Computed values

TiNbIr2 (P4/mmm), (001) surface, ending in Nb over Ir by r²SCAN -> electron work function 4.78 eV
magnesium silicide (MgSi23) (Pm-3n, no. 223), (111) surface, Si-terminated, with Mg and 3 Si beneath by r²SCAN -> electron work function 4.72 eV
gold tantalum telluride (AuTaTe5) (Cmcm, no. 63), (021) surface, Te-terminated, with Te, Au and Te beneath by r2SCAN+rVV10 -> electron work function 4.96 eV
Nb5Mn3 (P4/mmm), (100) surface, ending in Nb2Mn2 over Nb3Mn by r²SCAN -> electron work function 3.83 eV
cobalt (Co) (Fm-3m, no. 225), (110) surface, terminated by half a plane of Co, with Co beneath by r²SCAN -> electron work function 4.61 eV; vs measured: Co (fcc, Fm-3m): work function = 5 eV
(01-12)-oriented Chevrel-phase SrMo6S8 surface, terminated by half a plane of S, with Mo beneath by r²SCAN -> electron work function 5.08 eV
scandium iron silicide (ScFe4Si2) (Pnnm, no. 58), (100) surface, terminated by half a plane of Sc, with Fe beneath by r²SCAN -> electron work function 3.74 eV
calcium nickel silicide (Ca3Ni4Si4) (I-43m, no. 217), (110) surface, CaNi2Si2-terminated, with Ni beneath by r²SCAN -> electron work function 3.50 eV
Y6AsO12 (R-3), (10-11) surface, ending in O over As by r²SCAN -> electron work function 6.76 eV
(100)-oriented antiperovskite Co3InN surface, CoIn-terminated, with Co2N beneath by r²SCAN -> electron work function 4.38 eV
YAg2Zn3 (P6/mmm), (10-10) surface, ending in half a plane of Ag over YZn by r²SCAN -> electron work function 3.79 eV
NbFeGe (Amm2), (010) surface, ending in NbFeGe over Fe by r²SCAN -> electron work function 4.32 eV